With vdW-DF3-opt2, we obtain for O₄Pb₂Si (#139) a hole mass (harmonic mean over directions) of 0.841 m_e.

Calculations on In2Al5P4As3 (R3m) with AM05 yield a hole mass (harmonic mean over directions) of 0.245 m_e.

Calculations on ordered Ga₀.₄Al₀.₆N (#160) with LDA yield a hole mass (harmonic mean over directions) of 0.610 m_e.

With r²SCAN, we obtain for SSeTe₂Zn₄ (#8) a hole mass (harmonic mean over directions) of 0.255 m_e.

With MS-B86bl, we obtain for Al₄As₄InSb (#44) a hole mass (harmonic mean over directions) of 0.228 m_e.

Calculations on ScWN₃ (scandium tungsten nitride) (#40) with r²SCAN yield a hole mass (harmonic mean over directions) of 0.751 m_e.

With WC, we obtain for Mg2Cd3SeS4 (Cm) a hole mass (harmonic mean over directions) of 0.416 m_e.

Calculations on BaSrGa₄O₈ (barium strontium gallium oxide) (#162) with r²SCAN (remark: doubtful) yield a hole mass (harmonic mean over directions) of 3.151 m_e.

With r2SCAN+D3(BJ), we obtain for CaCl₃Cs₂I (#71) a hole mass (harmonic mean over directions) of 1.736 m_e and a highest zone-centre vibration of the computed cell of 271.7 cm⁻¹.

With GGA-PBEsol, we obtain for BrCaO (#12) (remark: doubtful: two programs disagree under PBEsol) a hole mass (harmonic mean over directions) of 2.026 m_e.

Calculations on BaHfO₈Sb₂ (#164) with PBEsol+D3(BJ) (remark: doubtful) yield a hole mass (harmonic mean over directions) of 2.733 m_e.

Calculations on CaMgC₄ (calcium magnesium carbide) (#65) with r²SCAN yield a hole mass (harmonic mean over directions) of 1.392 m_e.

Calculations on SrMg2SbBi (P3m1) with MS-B86bl yield a hole mass (harmonic mean over directions) of 0.178 m_e.

With LDA, we obtain for ClScSe (#59) (remark: doubtful) a hole mass (harmonic mean over directions) of 0.471 m_e.

Calculations on CdMgSeTe₂Zn (#5) with PBEsol+D3(BJ) yield a hole mass (harmonic mean over directions) of 0.297 m_e and an energy of mixing from MgCdZnSe3 and MgCdZnTe3 in the Imm2 structure of 13.25 meV/atom.

With GGA-PBEsol, we obtain for CuHg2BS4 (I-4) (remark: doubtful: the gap is so narrow that the bands may be inverted) a hole mass (harmonic mean over directions) of 0.165 m_e.

Calculations on ordered AlP₀.₂₅As₀.₇₅ (#156) with GGA-PBEsol yield a hole mass (harmonic mean over directions) of 0.315 m_e, a shear modulus (Hill average) of 39.48 GPa, a Young's modulus (Hill average) of 100.9 GPa, an elastic constant C11 of 134.0 GPa and an elastic constant C12 of 52.85 GPa.

Calculations on Ba4As2HBr (R-3m) with r²SCAN (remark: doubtful) yield a hole mass (harmonic mean over directions) of 1.780 m_e.

Calculations on Ca₂H₂Se (#139) with r²SCAN (remark: doubtful) yield a hole mass (harmonic mean over directions) of 0.725 m_e.

Calculations on ClCuO₂Sr₂ (#166) with r2SCAN+rVV10 (remark: doubtful) yield a hole mass (harmonic mean over directions) of 8.821 m_e.

Calculations on Ag₂Cl₃HgI (#1) with r²SCAN yield a hole mass (harmonic mean over directions) of 1.114 m_e.

Calculations on Cd₅HgSe₂Te₄ (#5) with GGA-PBEsol (remark: doubtful: the gap is so narrow that the bands may be inverted) yield a hole mass (harmonic mean over directions) of 0.076 m_e.

With GGA-PBEsol, we obtain for BaCa₃ClSbTe₂ (#71) a hole mass (harmonic mean over directions) of 0.276 m_e, a shear modulus (Hill average) of 19.86 GPa, a Young's modulus (Hill average) of 49.54 GPa, a highest zone-centre vibration of the computed cell of 182.0 cm⁻¹, a Poisson's ratio (Hill average) of 0.247 and a longitudinal speed of sound in a polycrystal of 3.748 km/s.

Calculations on AuLiLu₂O₂Te₂ (#115) with r²SCAN (remark: doubtful) yield a hole mass (harmonic mean over directions) of 0.443 m_e.